Simulation summary

| compound | system | functional | remark | result |
|---|---|---|---|---|
| As₂Se₃ glass | one H2 molecule, at one cell's bottleneck, centred 1.98 Å from the nearest atom of the undisturbed glass, closest contact H to Se 2.56 Å | r²SCAN on r²SCAN+rVV10 geometries | not checked against measurements; a learned potential made the glass | barrier to permeation (highest point of the easiest path through the glass, relative to the free gas) 0.63 eV; barrier to diffusion (highest point of the easiest path through the glass, relative to the lowest site) 0.59 eV |
| Nb₂O₅ glass | one N2 molecule | r²SCAN on r²SCAN+rVV10 geometries | not checked against measurements; a learned potential made the glass; in some cells a lower path may be missing | barrier to permeation (highest point of the easiest path through the glass, relative to the free gas, median over 5 cells) 2.28 eV |